Simulation summary

BaI2 (Fm-3m, cubic) was studied in r2SCAN meta-GGA, where its relative energy of the rutile form equals 55 meV per atom.
SrI2 (Pbca) was studied in r2SCAN meta-GGA, where its relative energy of the rutile form equals 11 meV per atom.
Within r2SCAN meta-GGA, SrI2-type CaCl2 is found to have a relative energy of the rutile form of -4 meV per atom.